Calculated properties

InGaZnO₄ (amorphous), O atom (neighbours Ga at 2.05 Å (which has 6 O), Zn at 2.05 Å (5 O), Ga at 2.09 Å (4 O), In at 2.15 Å (5 O); 2.85 Å from the defect) at an O vacancy (charge 0; the missing O was bonded to 2 Ga and 1 Zn; nearest metals Ga at 1.6 Å, Zn at 1.6 Å, Ga at 1.7 Å, Zn at 3.1 Å and In at 3.3 Å), spectrum broadened by 1 eV, photon energies calibrated using the experimental ZnO peak | r2SCAN with half a core hole (remark: such values missed their lab check; a learned potential made the glass) | oxygen K-edge XAS onset (0.25 Mb cross-section threshold) 531.19 eV | O K-edge XAS centroid (528–548 eV) 538.72 eV | oxygen K-edge absorption peak energy (1st of 4 peaks) 534.9 eV | O K-edge NEXAFS peak energy (2nd peak out of 4) 539.0 eV | hν at O K-edge XAS peak 3 of 4 541.0 eV | oxygen K-edge absorption peak energy (4th of 4 peaks) 544.9 eV